DFT results

crystal	symmetry	case	theory	remark	substitutional energy [eV]
Ba3CaTe4	Cmmm	Cl substituting for Te (next to 5 Ba and 1 Ca), 1 in 16	PET-OMat-S (machine-learned potential)	-	-0.90
Ti3Cu4	I4/mmm	substitutional Sc impurity at the Ti site (10-fold site), on 1 of 15 sublattice sites	HSE	doubtful: it includes the strain energy of another functional's geometry	-0.26
Sc2Te3	P-1	substitutional Bi impurity at the Te site (4-fold site), on 1 of 18 sublattice sites	MACE-MPA-0 (machine-learned potential)	-	1.81
CuH3NCl	I213	substitutional Br impurity at the Cl site, on 1 of 8 sublattice sites	r²SCAN+D3(BJ)-ATM	-	0.36
kesterite Ag2ZnGeSe4	-	substitutional As impurity at the Se site, on 1 of 16 sublattice sites	r²SCAN	-	1.39
ordered In0.6Ga0.4N	I-4m2	substitutional Cd impurity at the In site (site 2 of 2), on 1 of 15 sublattice sites	SevenNet-l3i5+D3(BJ) (machine-learned potential)	-	1.43
Sr2HfSnO6	I4/m	substitutional Pb impurity at the Sn site, on 1 of 4 sublattice sites	GGA-PBEsol	-	3.01
Mg3Pd4Sb	R-3m	substitutional Ga impurity at the Sb site, on 1 of 4 sublattice sites	HSE	-	-0.12
Ta2RuCo5	Cmmm	substitutional Nb impurity at the Ta site, on 1 of 8 sublattice sites	GGA-PBEsol	-	0.26
Y2HfO5	C2/c	substitutional Nb impurity at the Hf site, on 1 of 4 sublattice sites	r²SCAN	doubtful	3.27
PdNi6	I4/mmm	substitutional Au impurity at the Ni site (site 2 of 3), on 1 of 30 sublattice sites	N12	doubtful: it includes the strain energy of another functional's geometry	0.31
KEuSiS4	P21/m	substitutional Ga impurity at the Si site, on 1 of 4 sublattice sites	HSE	doubtful: it includes the strain energy of another functional's geometry	1.05